Simulation summary

formula & symmetry & case & method & result \\
\hline
C$_{8}$H$_{4}$Cl$_{2}$N$_{2}$ & C2/c & at 1 GPa & r²SCAN+D3(BJ) & hole mass (harmonic mean over directions) 1.651 m_e \\
Cu$_{2}$CdI$_{4}$ & I$\bar{4}$2m & - & GFN1-xTB (tight binding) & hole mass (harmonic mean over directions) 0.853 m_e; shear modulus (Hill average) 10.93 GPa; Young's modulus (Hill average) 27.65 GPa; elastic constant C11 29.13 GPa; elastic constant C12 16.78 GPa \\
C$_{20}$H$_{14}$N$_{4}$ & P$\bar{1}$ & at 1.5 GPa & r²SCAN+D3(BJ) & hole mass (harmonic mean over directions) 1.816 m_e \\
krypton & Im$\bar{3}$m & at 2 GPa & LDA+SOC & hole mass (harmonic mean over directions) 1.343 m_e \\